First-principles data

Calculations on the (100) facet of Sc<sub>2</sub>ZrIn [#119] (d<sub>slab</sub> = 8.7 Å) with LDA yield an electronic DOS in a window of about ±0.2 eV centered on the Fermi energy of 1.441 states/eV per atom.
With r²SCAN, we obtain for CuSe<sub>2</sub> (copper diselenide) [#194] an electronic DOS in a window of about ±0.2 eV centered on the Fermi energy of 0.504 states/eV per atom.
With PBEsol, we obtain for the (110) facet of MgHfZrAg [#99] (d<sub>slab</sub> = 8.9 Å) an electronic DOS in a window of about ±0.2 eV centered on the Fermi energy of 0.914 states/eV per atom.
With PBEsol, we obtain for the (11-20) surface of Sc2SeS [R3m] (10.9 Å film) an electronic DOS in a window of about ±0.2 eV centered on the Fermi energy of 0.596 states/eV per atom.
Calculations on the (100) facet of orthorhombic tricopper germanide (d<sub>slab</sub> = 8.3 Å) with PBEsol yield an electronic DOS in a window of about ±0.2 eV centered on the Fermi energy of 0.266 states/eV per atom.
With r2SCAN+D3(BJ), we obtain for the (010) facet of Rh<sub>3</sub>GeBi<sub>2</sub> [#36] (d<sub>slab</sub> = 10.1 Å) (remark: doubtful: the cell, or its vacuum, may be too small for this result) an electronic DOS in a window of about ±0.2 eV centered on the Fermi energy of 0.480 states/eV per atom.
Calculations on the (111) surface of PdZn3 [Pm-3m] (8.8 Å film) with PBEsol yield an electronic DOS in a window of about ±0.2 eV centered on the Fermi energy of 0.459 states/eV per atom.
Calculations on CrCo [#51] with LDA yield an electronic DOS in a window of about ±0.2 eV centered on the Fermi energy of 1.063 states/eV per atom and a ⟨v<sub>F</sub>⟩ of 3.059 10⁵ m/s.
Calculations on a (100) slab of MgLa<sub>2</sub>P<sub>2</sub> (~12 Å thick, indexed on the ordered crystal's axes) with optPBE-vdW yield an electronic DOS in a window of about ±0.2 eV centered on the Fermi energy of 0.482 states/eV per atom.
Calculations on the (100) facet of Ir<sub>3</sub>Co [#139] (d<sub>slab</sub> = 7.5 Å) with HSE06 yield an electronic DOS in a window of about ±0.2 eV centered on the Fermi energy of 0.556 states/eV per atom, a spin polarisation in the vicinity of the Fermi level of -20.99 % and a largest on-site spin moment of 2.390 μ_B.
Calculations on MoMn<sub>2</sub>B<sub>4</sub> [#71] with HSE06 yield an electronic DOS in a window of about ±0.2 eV centered on the Fermi energy of 0.242 states/eV per atom, a spin polarisation in the vicinity of the Fermi level of 6.60 % and a largest on-site spin moment of 2.769 μ_B.
With r2SCAN+SOC, we obtain for the (10-11) facet of Au<sub>4</sub>InGa<sub>2</sub> [#166] (d<sub>slab</sub> = 7.3 Å) an electronic DOS in a window of about ±0.2 eV centered on the Fermi energy of 0.369 states/eV per atom.
Calculations on the (11-20) surface of YScSe2 [R3m] (3.8 Å film) with BEEF-vdW yield an electronic DOS in a window of about ±0.2 eV centered on the Fermi energy of 0.896 states/eV per atom.
Calculations on the (100) facet of LaIrAl<sub>3</sub> [#107] (d<sub>slab</sub> = 10.7 Å) with r²SCAN yield an electronic DOS in a window of about ±0.2 eV centered on the Fermi energy of 0.681 states/eV per atom.
With PBEsol, we obtain for the (10-10) facet of Y<sub>2</sub>Pd<sub>6</sub>Sb<sub>3</sub> [#189] (d<sub>slab</sub> = 13.1 Å) an electronic DOS in a window of about ±0.2 eV centered on the Fermi energy of 0.480 states/eV per atom.
With optB88-vdW, we obtain for the (110) surface of Sr2Au2Bi [Cmmm] (4.5 Å film) an electronic DOS in a window of about ±0.2 eV centered on the Fermi energy of 0.393 states/eV per atom.
Calculations on the (0001) surface of Co [R-3m] (22.6 Å film) with r²SCAN yield an electronic DOS in a window of about ±0.2 eV centered on the Fermi energy of 0.788 states/eV per atom, a spin polarisation in the vicinity of the Fermi level of -67.39 % and a largest on-site spin moment of 2.128 μ_B.
Calculations on the (110) facet of Co<sub>4</sub>Pt<sub>4</sub>Ni [#139] (d<sub>slab</sub> = 11.2 Å) with LDA yield an electronic DOS in a window of about ±0.2 eV centered on the Fermi energy of 1.361 states/eV per atom, a spin polarisation in the vicinity of the Fermi level of -54.93 % and a largest on-site spin moment of 1.911 μ_B.
Calculations on the (010) facet of Hf<sub>3</sub>PTe<sub>3</sub> [#11] (d<sub>slab</sub> = 3.8 Å) with PBEsol yield an electronic DOS in a window of about ±0.2 eV centered on the Fermi energy of 0.743 states/eV per atom.
With r2SCAN+rVV10, we obtain for the (101) facet of Nb<sub>5</sub>Cr<sub>4</sub>Fe [#123] (d<sub>slab</sub> = 9.0 Å) an electronic DOS in a window of about ±0.2 eV centered on the Fermi energy of 0.858 states/eV per atom, a spin polarisation in the vicinity of the Fermi level of -20.02 % and a largest on-site spin moment of 3.580 μ_B.
With PBEsol, we obtain for the (001) surface of TaPd2 [I4/mmm] (16.7 Å film) an electronic DOS in a window of about ±0.2 eV centered on the Fermi energy of 0.633 states/eV per atom.
Calculations on the (100) facet of Mn<sub>3</sub>B<sub>4</sub> [#71] (d<sub>slab</sub> = 4.4 Å) with HSE03 yield an electronic DOS in a window of about ±0.2 eV centered on the Fermi energy of 0.242 states/eV per atom, a spin polarisation in the vicinity of the Fermi level of 7.99 % and a largest on-site spin moment of 3.605 μ_B.
With HSE06, we obtain for the (11-20) facet of Sr<sub>2</sub>AuAl [#160] (d<sub>slab</sub> = 6.7 Å) an electronic DOS in a window of about ±0.2 eV centered on the Fermi energy of 0.701 states/eV per atom.
Calculations on La2Ni2GeSi [P-6m2] with r²SCAN yield an electronic DOS in a window of about ±0.2 eV centered on the Fermi energy of 0.916 states/eV per atom.
With optB88-vdW, we obtain for a (001) slab of Ag<sub>4</sub>Cu<sub>5</sub> (approximately 12 Å thick, {531} in cubic notation, with rhodium replacing the outermost silver) an electronic DOS in a window of about ±0.2 eV centered on the Fermi energy of 0.477 states/eV per atom.
Calculations on the (11-20) facet of La<sub>3</sub>BiS<sub>2</sub> [#164] (d<sub>slab</sub> = 6.4 Å) with LDA (VWN) yield an electronic DOS in a window of about ±0.2 eV centered on the Fermi energy of 0.514 states/eV per atom.
Calculations on the (100) facet of LaRuIrP<sub>2</sub> [#129] (d<sub>slab</sub> = 6.3 Å) with vdW-DF-C09 yield an electronic DOS in a window of about ±0.2 eV centered on the Fermi energy of 0.819 states/eV per atom.
Calculations on PdAuIn2 [P-3m1] with r2SCAN+SOC yield an electronic DOS in a window of about ±0.2 eV centered on the Fermi energy of 0.401 states/eV per atom and a ⟨v<sub>F</sub>⟩ of 9.315 10⁵ m/s.
With HSE06, we obtain for the (10-10) facet of TaCrAlC [#186] (d<sub>slab</sub> = 10.3 Å) an electronic DOS in a window of about ±0.2 eV centered on the Fermi energy of 0.314 states/eV per atom, a spin polarisation in the vicinity of the Fermi level of 21.52 % and a largest on-site spin moment of 3.006 μ_B.
With TM, we obtain for the (110) facet of CaYPt<sub>2</sub> [#225] (d<sub>slab</sub> = 12.1 Å) (remark: doubtful) an electronic DOS in a window of about ±0.2 eV centered on the Fermi energy of 0.582 states/eV per atom.
Calculations on the (100) facet of AgCu<sub>5</sub> [#65] (d<sub>slab</sub> = 10.9 Å) with r²SCAN yield an electronic DOS in a window of about ±0.2 eV centered on the Fermi energy of 0.287 states/eV per atom.
Calculations on the (110) facet of Ti<sub>4</sub>Fe<sub>5</sub>Ga [#123] (d<sub>slab</sub> = 8.2 Å) with r2SCAN+rVV10 (remark: doubtful) yield an electronic DOS in a window of about ±0.2 eV centered on the Fermi energy of 0.698 states/eV per atom, a spin polarisation in the vicinity of the Fermi level of -32.10 % and a largest on-site spin moment of 2.465 μ_B.